HSE06 predicts that the H_i-V_Si complex in 4H-SiC (4H polytype, charge 0, spin 3/2, on the hexagonal site of Si, about C3v symmetry, nucleus: Si with 4 C at 1.88 to 1.89 Å, 4.61 Å from the atom with the most spin, mean of 3 alike) (remark: a state with opposed spins is lower; not HSE06's ground state; the isotropic part lacks core polarization) has an isotropic HFCC of ²⁹Si of -1.84 MHz and an A_dip(²⁹Si) (A∥ = A_iso + 2A_dip) of -0.45 MHz. PBEsol on HSE06 geometries predicts that the In_Si-Al_Si complex in Si (charge -1, spin 1/2, about C3v symmetry, nucleus: Si with 4 Si at 2.35 to 2.36 Å, 3.68 Å from the atom with the most spin, mean of 3 alike) (remark: the isotropic part lacks core polarization) has an isotropic HFCC of ²⁹Si of -18.4 MHz and an A_dip(²⁹Si) (A∥ = A_iso + 2A_dip) of -3.53 MHz.